zinc-blende GaP (F-43m), interstitial H, charge 0, spin 1/2, about C3v symmetry, nucleus: Ga with 4 P at 2.37 to 2.63 Å, with the most spin
functional: HSE06
remark: this charge is never the stable one; the isotropic part lacks core polarization
isotropic hyperfine parameter a(⁶⁹Ga): 1413 MHz
dipolar hyperfine coupling T(⁶⁹Ga) (A∥ = A_iso + 2T): 66.0 MHz

the Σ3 (55-7)/(-1-13)[1-10] asymmetric tilt grain boundary in fcc Cu
functional: PBEsol
remark: not checked against measurements; may depend on the cell's size
W_sep: 3.05 J m⁻²

rutile-structured TiO2 with Al-for-Ti and F-for-O substitutions (1 and 1, respectively, per 8-f.u. supercell), most stable configuration found, (001)-oriented film, -2% in-plane biaxial strain, Cm symmetry
functional: r2SCAN+rVV10
remark: not checked against measurements
effective CN of Ti atoms: 5.8
maximum Ti displacement from the ideal position: 0.19 Å
maximum O displacement from the ideal position: 0.07 Å
maximum F displacement from the ideal position: 0.09 Å

cubic IrAl (Pm-3m), freestanding 0.21-nm-thick (110)-oriented thin film, 1-atomic-layer slab, [001] transport direction, 300 K
functional: PBEsol on rescaled r2SCAN geometries
remark: not checked against measurements
Sharvin conductance per unit width with E_F shifted by -0.2 eV: 5.37 G₀/nm
Sharvin conductance per unit width with E_F shifted by -0.1 eV: 5.30 G₀/nm
Sharvin conductance per unit width with E_F shifted by +0.1 eV: 4.75 G₀/nm
Sharvin conductance per unit width with E_F shifted by +0.2 eV: 3.46 G₀/nm

m-HfO2, C_{i}, spin magnetic moments of 1 and 0 μB in charge states -1 and -2, respectively, metastable in charge state -1
functional: r²SCAN
remark: one charge is never the lowest (negative U); such energies were too low in their lab check
E_em for electron capture at q = -1 (vertical, if radiative): 0.84 eV
vertical defect-to-conduction-band transition energy, initial charge -2: 2.99 eV

single Re atom on suspended 1H-MoS2 monolayer with a 21.8° 5-7 tilt grain boundary having Mo-Mo bonds
functional: RPBE on r2SCAN+rVV10 geometries
remark: the same calculation in r2SCAN+rVV10 missed its lab check; a second code binds it more weakly
depth of the deepest binding site below the free-atom energy (positive if bound): 5.08 eV

the intermediate in the aqueous cleavage of the Si-N bond of Si(NH2)3-NH2 (a cluster model of silicon nitride) by H2F3⁻, 3 further explicit waters, etchant at 1 mol/L, associative path; at this point: adduct
functional: B3LYP-D4/C-PCM
Si-N bond distance (bond to the leaving group): 2.007 Å
length of the new Si-F bond: 1.723 Å
angle between the newly formed bond and the leaving-group bond: 179 deg

SiH3CH3 adsorbed on Si-terminated C54-TiSi2(111)
functional: optB88-vdW//rev-vdW-DF2
remark: the same calculation in rev-vdW-DF2 missed its lab check
chemisorption or physisorption energy (negative if bound): -0.43 eV
formation energy relative to CH4(g), SiH4(g) and H2(g): -0.18 eV

gas-phase DEA pathway from C2F5CH2OH to the fragment anion OH⁻ and its neutral counterpart CF3CF2CH2, parent molecule: 2,2,3,3,3-pentafluoro-1-propanol
functional: B2GP-PLYP-D3(BJ)//ωB97X-D3(BJ)
remark: not checked against measurements
thermodynamic threshold (T = 0 K): 2.15 eV

gaseous GeClBr3, name: tribromochlorogermane
functional: ωB97M-V//ωB97X-D3(BJ)
proportion of Br 4p character in the vertically ionised molecular orbital: 100 %
root-mean-square radius of the orbital emptied on vertical ionisation: 2.4 Å

non-crystalline Ga-Zn oxide of metal composition Ga:Zn = 1:5, Zn atom (bonded to 3 O; to 4 O without the defect; 2.75 Å from the defect) at an O vacancy (charge +2; the missing O was bonded to 4 Zn; nearest metals Zn at 2.3 Å, Zn at 2.7 Å, Zn at 2.8 Å, Zn at 3.4 Å and Zn at 3.7 Å)
functional: r²SCAN
remark: such values missed their lab check; a learned potential made the glass
C_Q (e²qQ/h) of ⁶⁷Zn: 55.5 MHz
EFG tensor asymmetry: 0.23

(0001) surface of β-Si3N4 with 6.0 OH and 6.0 NH groups per square nanometre, bis(ethylcyclopentadienyl)ruthenium adsorbed on a full inhibitor layer of (dimethylamino)trimethylsilane (bound by SiMe3(NMe2) + H* → SiC3H9* + C2H7N; 2.0 per nm²), less one molecule per cell,, A = 1.50 nm², P = 10 Pa
functional: transition-state theory on HSE06-D3(BJ)//r2SCAN+rVV10
remark: not checked against measurements; the slab has a lower form; with estimated vibrations
log10 of the fractional coverage of physisorbed or chemisorbed intact molecules in equilibrium with the gas at 250 °C, not counting reactions: -3.9